Calculated properties

1. bilayer of α-In2Se3-type Al2Se3 (fourfold side up) on α-In2Se3-type Al2Se3 (fourfold side down) in AbBcA CaBbC stacking, bottom-up stacking notation, uppercase anions: DFT (LDA) (remark: not checked against measurements) energy relative to AbBcA BcAaB stacking 9.87 meV per unit cell, interlayer spacing between the facing atomic planes 3.182 Å, interlayer shear mode of rigid layers 12.2 cm-1, interlayer breathing mode of rigid layers 25.4 cm-1